DFT results

According to ωB97X-D3(BJ), the transition state of the gas-phase ligand exchange SiH2I2 + Al(N(CH3)2)3 → SiHI2N(CH3)2 + AlH(N(CH3)2)2 (along the singlet reaction coordinate) has a magnitude of the imaginary frequency of 91 cm-1, a Si-Al distance (additional bond between the two reactants) of 2.92 Å, a Si-Al Mayer bond order (additional bond between the two reactants) of 0.15 and a total Hirshfeld charge on the first reactant's atoms of -0.03 e.
According to ωB97X-D3(BJ), the transition state for the gas-phase protolysis reaction SiH2Cl2 + HBr → SiHBrCl2 + H2 (along the singlet reaction coordinate) has a magnitude of the imaginary frequency of 822 cm-1, a Si-H distance (additional bond between the two reactants) of 1.79 Å, a Si-H Mayer bond order (additional bond between the two reactants) of 0.23 and a total Hirshfeld charge on the first reactant's atoms of 0.15 e.
According to ωB97X-D3(BJ), the transition state of the gas-phase silylation Ti(CH3)Cl3 + SiH2Cl2 → Ti(SiHCl2)Cl3 + CH4 (singlet path) has a magnitude of the imaginary frequency of 1018 cm-1, a Ti-H distance (additional bond between the two reactants) of 1.75 Å, a Ti-H Mayer bond order (additional bond between the two reactants) of 0.31 and a total Hirshfeld charge on the first reactant's atoms of 0.00 e.
At the ωB97X-D3(BJ) level, the gas-phase protonolysis transition state [MoOF4 + (CH3)2NNH2 → MoO(CH3N(CH3)NH)F3 + HF] (along the singlet reaction coordinate) shows a magnitude of the imaginary frequency of 816 cm-1 and a total Hirshfeld charge on the first reactant's atoms of -0.42 e.
According to ωB97X-D3(BJ), the transition state of the gas-phase ligand exchange MoHCp(CO)3 + Al(CH3)3 → Mo(CH3)Cp(CO)3 + AlH(CH3)2 (along the singlet reaction coordinate) has a magnitude of the imaginary frequency of 317 cm-1, a Mo-Al distance (additional bond between the two reactants) of 3.03 Å, a Mo-Al Mayer bond order (additional bond between the two reactants) of 0.18 and a total Hirshfeld charge on the first reactant's atoms of 0.30 e.
At the ωB97X-D3(BJ) level, the transition state for the gas-phase protolysis reaction SiHCl2F + HF → SiHClF2 + HCl (along the singlet reaction coordinate) shows a magnitude of the imaginary frequency of 333 cm-1 and a total Hirshfeld charge on the first reactant's atoms of -0.10 e.
According to ωB97X-D3(BJ), the transition state of the gas-phase insertion HfF4 + SiHCl → Hf(SiHClF)F3 (singlet path, step 2 of 2) has a magnitude of the imaginary frequency of 85 cm-1 and a total Hirshfeld charge on the first reactant's atoms of -0.07 e.
According to ωB97X-D3(BJ), the transition state of the gas-phase protolysis TaH3Cp2 + CH3CH2OH → TaH3(CH3CH2O)Cp + CpH (along the singlet reaction coordinate) has a magnitude of the imaginary frequency of 1073 cm-1 and a total Hirshfeld charge on the first reactant's atoms of -0.05 e.
At the ωB97X-D3(BJ) level, the TS for gas-phase activation of HF by RhCl(CO)2 via oxidative addition to form RhHClF(CO)2 (along the singlet reaction coordinate) shows a magnitude of the imaginary frequency of 814 cm-1, a Cl-H distance (additional bond between the two reactants) of 1.73 Å, a Cl-H Mayer bond order (additional bond between the two reactants) of 0.36 and a total Hirshfeld charge on the first reactant's atoms of 0.32 e.
At the ωB97X-D3(BJ) level, the transition state for the gas-phase protolysis reaction TaH2Br3 + H2 → TaH3Br2 + HBr (along the singlet reaction coordinate) shows a magnitude of the imaginary frequency of 487 cm-1 and a total Hirshfeld charge on the first reactant's atoms of 0.00 e.
At the ωB97X-D3(BJ) level, the transition state for the gas-phase protolysis reaction SiH3N(CH3)2 + HBr → SiH2BrN(CH3)2 + H2 (along the singlet reaction coordinate) shows a magnitude of the imaginary frequency of 583 cm-1, a Si-H distance (additional bond between the two reactants) of 1.85 Å, a Si-H Mayer bond order (additional bond between the two reactants) of 0.20 and a total Hirshfeld charge on the first reactant's atoms of 0.30 e.
According to ωB97X-D3(BJ), the transition state of the gas-phase protolysis SiH(N(CH3)2)3 + HCOOH → Si(N(CH3)2)3(OCHO) + H2 (singlet path) has a magnitude of the imaginary frequency of 412 cm-1 and a total Hirshfeld charge on the first reactant's atoms of -0.11 e.